[WCl(OH)4(H2O)]⁻ in aqueous solution, octahedral, triplet; ωB97M-V/SMD//B3LYP-D4 with no outer waters; Wiberg bond order from W to Cl 0.47; lowest Wiberg bond order from W to hydroxide 0.59; highest Wiberg bond order from W to hydroxide 0.82; Wiberg bond order from W to water 0.24